We ran ωB97M-V/SMD//B3LYP-D4 on the second transition state in the aqueous cleavage of the Ge-Ge bond of GeH(OH)2-GeH3 (a cluster model of germanium) by OH⁻ (3 further explicit waters, etchant at 1 mol/L, associative path; at this point: Ge-Ge breaks) and found that its WBI(Ge–Ge_leaving) is 0.27, its IAO charge on the central Ge atom is 1.39 e and its partial charge on the leaving germanium from intrinsic atomic orbital analysis is -0.33 e.

When the first intermediate in the aqueous cleavage of the Ge-Ge bond of GeHF2-GeH3 (a cluster model of germanium) by F⁻ (3 further explicit waters, etchant at 1 mol/L, associative path; at this point: adduct) is calculated with ωB97M-V/SMD//B3LYP-D4, the WBI(Ge–Ge_leaving) is 0.94, the IAO charge on the central Ge atom is 1.15 e and the partial charge on the leaving germanium from intrinsic atomic orbital analysis is 0.25 e.

When the intermediate in the aqueous oxidation of the Ge-Ge bond of Ge(GeH3)(OH)2-GeH3 (a cluster model of germanium) by peracetic acid (3 further explicit waters, etchant at 1 mol/L, multistep oxidation; at this point: adduct) is calculated with ωB97M-V/SMD//B3LYP-D4, the WBI(Ge–Ge_leaving) is 0.93, the IAO charge on the central Ge atom is 0.90 e and the partial charge on the leaving germanium from intrinsic atomic orbital analysis is 0.25 e.

We ran ωB97M-V/SMD//B3LYP-D4 on Ge(OH)₃-GeH₃ dissolved in water (reactant, before attack at the bond written as a dash) and found that its WBI(Ge–Ge_leaving) is 0.90, its IAO charge on the central Ge atom is 1.37 e, its partial charge on the leaving germanium from intrinsic atomic orbital analysis is 0.26 e, its energy of the highest occupied molecular orbital is -9.989 eV and its LUMO eigenvalue (state may have diffuse character) is 0.733 eV.